At the PET-OMAD-S (machine-learned potential) level, B2 PtAl (+0.75% (001) biaxial strain) (remark: without LO-TO splitting) shows a maximum zone-center phonon frequency (no LO-TO splitting) of 230 cm-1.
According to PET-OMAD-S (machine-learned potential), Ge2 O8 Pb1 Si1 (space group No. 35) (remark: without LO-TO splitting) has a maximum zone-center phonon frequency (no LO-TO splitting) of 806 cm-1.